First-principles data

monoclinic (P21/c) ZrO2 with Sc on 6.25% of the cation sites and compensating vacancies on 1.56% of the O sites, clamped to the polar phase's (111) plane at -1% biaxial strain, in its own lowest orientation, one quasi-random Zr30Sc2O63 cell by r²SCAN+rVV10 (remark: not checked against measurements; the monoclinic phase is strongly distorted) → mean static dielectric constant at fixed strain 25.4, static relative permittivity perpendicular to the film, strain fixed, long axis ~55° and twofold axis ~55° from the normal, normal in its acute angle 23.0, direction-averaged optical permittivity 4.84, minimum principal value of the static relative permittivity tensor at fixed strain 17.5, intermediate principal low-frequency dielectric constant at constant strain, ionic plus electronic 24.0, largest principal static dielectric constant at fixed strain 34.9
Ruddlesden-Popper Sr5Ti4O13, (001) film at +0.5% biaxial strain, space group Cc, the ideal Ruddlesden-Popper cell's axes a ≤ b, single domain at 0 K and fixed strain by DFT-PBEsol (remark: the same calculation in r2SCAN+rVV10 missed its lab check; functionals disagree on whether it's polar; the cell is polar, so this may be a frozen ferroelectric's response) → mean zero-frequency dielectric permittivity ε(0) 235, static dielectric constant ε_s normal to the film plane 47.1, total (electronic + ionic) dielectric constant along a 329, b-axis static k value 329, static permittivity parallel to the c axis 47.1
Y,Ti-codoped polar orthorhombic (Pca2_1) ZrO2 with Y on 12.5% and Ti on 6.25% of the cation sites and compensating vacancies on 3.12% of the O sites, cell and ions relaxed to zero stress, single Zr26Y4Ti2O62 SQS cell by DFT-HSE06 (remark: the polar phase is strongly distorted) → mean static dielectric constant at fixed strain 26.7, κ along the long axis a (static, fixed strain) 22.2, ε_22^S (static) 27.4, clamped static relative permittivity along the polar axis c 30.5
polar orthorhombic (Pca21) Hf0.5Zr0.5O2 with Be on 9.38% of the cation sites and compensating vacancies on 4.69% of the O sites, stress-free, one quasi-random Zr15Hf14Be3O61 cell by DFT (LDA) → mean static dielectric constant at fixed strain 21.2, κ along the long axis a (static, fixed strain) 19.7, ε_22^S (static) 21.5, clamped static relative permittivity along the polar axis c 22.3